We ran MACE-MPA-0 (machine-learned potential) on Ta3Mn2Fe [#123] and found that its isotropic shear modulus μ (Hill approximation) is 103.8 GPa, its E_Hill is 272.9 GPa, its elastic stiffness coefficient c11 is 408.3 GPa, its elastic stiffness coefficient c12 is 168.2 GPa, its elastic stiffness coefficient c13 is 165.4 GPa and its elastic stiffness coefficient c33 is 397.0 GPa.

When RuGe [#221] is calculated with r²SCAN, the isotropic shear modulus μ (Hill approximation) is 76.90 GPa, the E_Hill is 207.7 GPa, the elastic stiffness coefficient c11 is 434.1 GPa, the elastic stiffness coefficient c12 is 129.8 GPa, the elastic stiffness coefficient c44 is 46.89 GPa and the Poisson's ratio (Voigt–Reuss–Hill average) is 0.350.

When PtCuAl2 [#119] is calculated with SevenNet-l3i5 (machine-learned potential), the isotropic shear modulus μ (Hill approximation) is 16.90 GPa, the E_Hill is 48.88 GPa, the elastic stiffness coefficient c11 is 195.0 GPa, the elastic stiffness coefficient c12 is 160.4 GPa, the elastic stiffness coefficient c13 is 116.3 GPa and the elastic stiffness coefficient c33 is 202.1 GPa.

We ran MACE-MPA-0 (machine-learned potential) on Ga4SeSTe4 [#1] and found that its isotropic shear modulus μ (Hill approximation) is 15.32 GPa, its E_Hill is 37.89 GPa, its highest Γ-point phonon frequency of the simulation cell is 341.3 1/cm, its Poisson's ratio (Voigt–Reuss–Hill average) is 0.237, its vL (polycrystal) is 3.014 km s⁻¹ and its polycrystalline transverse sound velocity is 1.770 km s⁻¹.